First-principles data

HSE06 ΔSCF on r2SCAN+rVV10 geometries gives a surface Ti atom (bonded to 3 O, and to N of the adsorbate; 0.9 Å above the adsorbate-free surface's top heavy atom) beside the adsorbed product of the step Hf(NMe2)3* → Hf(NMe2)2* + NMe2* (earlier: Hf(NMe2)4 dissociates at its bond to NMe2) on clean (101)-oriented anatase-type TiO₂ surface (at a coverage of 0.86/nm²) (remark: its lab check passed, but had no case like this; the product may have lower forms; less sure, as electrons probably drifted into a level that the hole pulls down; less sure for a transition metal in a compound) a Ti 2p3/2 core-level shift with respect to the substrate line of -1.32 eV.
PBEsol ΔSCF on r2SCAN+rVV10 geometries predicts that a surface Ti atom (bonded to 5 N, and to O of the adsorbate; level with the adsorbate-free surface's top heavy atom; one of 3 alike) beside the adsorbed product of the step Ti(OiPr)4 → Ti(OiPr)3* + OiPr* on bare TiN(100) (coverage 0.86 per nm²) (remark: its lab check passed, but had no case like this; not fully relaxed in its magnetic state; the product may have lower forms) has a Ti 2p3/2 core-level shift with respect to the substrate line of 0.20 eV.